Calculated properties

The Mn_In defect in cubic In2O3 (6-fold O-coordinated In site, mean distance 2.19 Å, total magnetic moment 3 μB for q = +1 and 4 μB for q = 0, metastable configuration for q = +1) was studied in DD-r²SCAN (remark: such values missed their lab check), where its vertical emission energy if radiative (electron capture at charge +1) equals 0.25 eV and its vertical photoionization energy (electron release from charge 0) equals 2.90 eV.

The Li_Be defect in α-BeO (total magnetic moment 2 μB for q = +1 and 1 μB for q = 0) was studied in HISS (remark: such values missed their lab check), where its vertical emission energy if radiative (electron capture at charge +1) equals 8.67 eV and its vertical photoionization energy (hole release from charge +1) equals 2.17 eV.

Within HISS, the C_O defect in Hf1 O4 Zr1 [Pc] (O site, 2 Hf + 2 Zr neighbours at a mean 2.19 Å, net moment 1 μB at charge -1 and 0 μB at charge -2) (remark: one charge is never the lowest (negative U); the host also self-traps holes; such values missed their lab check) is found to have a vertical emission energy if radiative (hole capture at charge -2) of 2.54 eV and a vertical photoionization energy (hole release from charge -1) of 4.75 eV.

Within r2SCAN, the As_Si–Si_i center in diamond cubic Si [Fd-3m] (spin state with total moment 1 μB for defect charge +2 and 0 μB for defect charge +1, metastable form of the defect at charge +1) (remark: one charge is never the lowest (negative U); it has rearranged away from the named sites; the pair isn't bound at some charges; such energies were too low in their lab check) is found to have a vertical emission energy if radiative (electron capture at charge +2) of 0.46 eV and a vertical photoionization energy (hole release from charge +2) of 0.31 eV.

A vanadium dopant on a Ti site in rutile TiO2 [P42/mnm] (total magnetic moment 0 μB for q = +1 and 1 μB for q = 0) was studied in HISS (remark: depends on the cell's size; the host also self-traps holes; such values missed their lab check), where its vertical emission energy if radiative (hole capture at charge 0) equals 0.40 eV and its vertical photoionization energy (hole release from charge +1) equals 3.17 eV.

Within HSE06, the Fe_Ga–In_Ga center in wurtzite GaN (total magnetic moment 4 μB for q = +1 and 5 μB for q = 0) (remark: such energies were too low in their lab check) is found to have a vertical emission energy if radiative (electron capture at charge +1) of 2.73 eV and a vertical photoionization energy (hole release from charge +1) of 0.49 eV.

Within HSE06, the F_O–In_Hf center in baddeleyite-type HfO2 (O sublattice position coordinated by 3 Hf atoms, mean separation 2.08 Å, total spin magnetization 1 μB (charge state -1), 0 μB (charge state -2)) (remark: one charge is never the lowest (negative U); it has rearranged away from the named sites; the host also self-traps holes; such energies were too low in their lab check) is found to have a vertical emission energy if radiative (hole capture at charge -2) of 2.35 eV.

S on O's site next to Zr on Si's site in alpha-quartz SiO2 [P3221] (net spin 0 μB at charge +2 and 1 μB at charge +1, in a metastable form at charge +1) was studied in r2SCAN (remark: it has rearranged away from the named sites; such energies were too low in their lab check), where its vertical emission energy if radiative (electron capture at charge +2) equals 2.56 eV and its vertical photoionization energy (hole release from charge +2) equals 4.04 eV.

Within DD-r²SCAN, the Ta_Ga defect in zinc blende GaP [F-43m] (total magnetic moment 0 μB for q = +2 and 1 μB for q = +1) (remark: such values missed their lab check) is found to have a vertical emission energy if radiative (electron capture at charge +2) of 1.90 eV, a vertical photoionization energy (electron release from charge +1) of 2.16 eV, a vertical emission energy if radiative (hole capture at charge +1) of 0.19 eV and a vertical photoionization energy (hole release from charge +2) of 0.46 eV.

Interstitial C in monoclinic ZrO2 [P21/c] (net spin 0 μB at charge +4 and 1 μB at charge +3, in a metastable form at charge +4) was studied in HISS (remark: one charge is never the lowest (negative U); such values missed their lab check), where its vertical emission energy if radiative (electron capture at charge +4) equals 0.80 eV and its vertical photoionization energy (electron release from charge +3) equals 5.23 eV.

Within r2SCAN, the N_i defect in sapphire (Al2O3) (spin state with total moment 1 μB for defect charge 0 and 0 μB for defect charge -1, metastable form of the defect at charge -1) (remark: such energies were too low in their lab check) is found to have a vertical emission energy if radiative (electron capture at charge 0) of 2.40 eV, a vertical photoionization energy (electron release from charge -1) of 5.48 eV, a vertical emission energy if radiative (hole capture at charge -1) of 1.67 eV and a vertical photoionization energy (hole release from charge 0) of 4.75 eV.

Within HISS, the Co_Y defect in cubic Y2O3 [Ia-3] (Y sublattice position coordinated by 6 O atoms, mean separation 2.28 Å, total spin magnetization 4 μB (charge state 0), 3 μB (charge state -1)) (remark: such values missed their lab check) is found to have a vertical emission energy if radiative (electron capture at charge 0) of 2.78 eV and a vertical photoionization energy (electron release from charge -1) of 5.36 eV.

Substitutional vanadium in diamond (C) (total magnetic moment 1 μB for q = 0 and 2 μB for q = -1) was studied in DD-r²SCAN (remark: such values missed their lab check), where its vertical emission energy if radiative (electron capture at charge 0) equals 2.48 eV, its vertical photoionization energy (electron release from charge -1) equals 2.59 eV, its vertical emission energy if radiative (hole capture at charge -1) equals 3.00 eV and its vertical photoionization energy (hole release from charge 0) equals 3.10 eV.

Interstitial O in β-Ga2O3 [C2/m] (net spin 1 μB at charge +1 and 0 μB at charge 0) was studied in HISS (remark: the host also self-traps holes; such values missed their lab check), where its vertical emission energy if radiative (hole capture at charge 0) equals 0.30 eV and its vertical photoionization energy (hole release from charge +1) equals 3.88 eV.

Within HISS, the P_Si–V_N center in β-Si3N4 (N sublattice position coordinated by 3 Si atoms, mean separation 1.74 Å, total spin magnetization 1 μB (charge state -1), 0 μB (charge state -2)) (remark: one charge is never the lowest (negative U); such values missed their lab check) is found to have a vertical emission energy if radiative (electron capture at charge -1) of 0.31 eV, a vertical photoionization energy (electron release from charge -2) of 3.32 eV, a vertical emission energy if radiative (hole capture at charge -2) of 3.30 eV and a vertical photoionization energy (hole release from charge -1) of 6.32 eV.

The Cu_Ga–H_i center in cubic GaAs (total magnetic moment 1 μB for q = 0 and 0 μB for q = -1) was studied in HISS (remark: such values missed their lab check), where its vertical emission energy if radiative (electron capture at charge 0) equals 1.37 eV and its vertical photoionization energy (hole release from charge 0) equals 0.35 eV.

Within HISS, Mo on Ge's site in rutile GeO2 [P42/mnm] (net spin 1 μB at charge +1 and 2 μB at charge 0) (remark: such values missed their lab check) is found to have a vertical emission energy if radiative (electron capture at charge +1) of 1.31 eV, a vertical photoionization energy (electron release from charge 0) of 3.19 eV, a vertical emission energy if radiative (hole capture at charge 0) of 1.85 eV and a vertical photoionization energy (hole release from charge +1) of 3.73 eV.

The Cu_Ti defect in tetragonal SrTiO3 (total magnetic moment 1 μB for q = +2 and 0 μB for q = +1) was studied in DD-r²SCAN (remark: a lower electronic state was found; depends on the cell's size; may include a distortion of the host itself; such values missed their lab check), where its vertical emission energy if radiative (electron capture at charge +2) equals 1.58 eV and its vertical photoionization energy (hole release from charge +2) equals 2.17 eV.

Within DD-r²SCAN, the Ir_Si defect in zinc blende SiGe [F-43m] (ordered alloy, total magnetic moment 0 μB for q = +1 and 1 μB for q = 0) (remark: such values missed their lab check) is found to have a vertical emission energy if radiative (electron capture at charge +1) of 0.48 eV, a vertical photoionization energy (electron release from charge 0) of 0.70 eV, a vertical emission energy if radiative (hole capture at charge 0) of 0.40 eV and a vertical photoionization energy (hole release from charge +1) of 0.62 eV.

The B_N defect in h-BN (total magnetic moment 0 μB for q = 0 and 1 μB for q = -1) was studied in HSE06 (remark: such energies were too low in their lab check), where its vertical emission energy if radiative (electron capture at charge 0) equals 1.81 eV, its vertical photoionization energy (electron release from charge -1) equals 2.58 eV, its vertical emission energy if radiative (hole capture at charge -1) equals 2.97 eV and its vertical photoionization energy (hole release from charge 0) equals 3.74 eV.

The N_i defect in 3C-SiC (total magnetic moment 1 μB for q = +2 and 0 μB for q = +1) was studied in HSE06 (remark: the spin is unsure; such energies were too low in their lab check), where its vertical emission energy if radiative (electron capture at charge +2) equals 1.28 eV and its vertical photoionization energy (hole release from charge +2) equals 0.95 eV.

Within DD-r²SCAN, the Ru_Zn defect in wurtzite ZnO [P63mc] (total magnetic moment 1 μB for q = +3 and 0 μB for q = +2) (remark: such values missed their lab check) is found to have a vertical emission energy if radiative (electron capture at charge +3) of 1.85 eV and a vertical photoionization energy (hole release from charge +3) of 1.50 eV.

The Co_La defect in hexagonal La2O3 (spin state with total moment 3 μB for defect charge -1 and 2 μB for defect charge -2, metastable form of the defect at charge -2) was studied in DD-r²SCAN (remark: it has rearranged away from the named sites; the host also self-traps holes; such values missed their lab check), where its vertical emission energy if radiative (hole capture at charge -2) equals 3.10 eV.

The Hf_In–V_Ga center in Ga1 In1 O4 Zn1 [P2/m] (ordered cation arrangement, In site with 6 O at 2.19 Å on average, magnetization 0 μB in charge state +2, 1 μB in charge state +1, metastable geometry in both charge states +2 and +1) was studied in r2SCAN (remark: the same atoms are lower as another defect; the spin is unsure; may be a broken-symmetry spin state; such energies were too low in their lab check), where its vertical emission energy if radiative (electron capture at charge +2) equals 1.17 eV and its vertical photoionization energy (hole release from charge +2) equals 0.62 eV.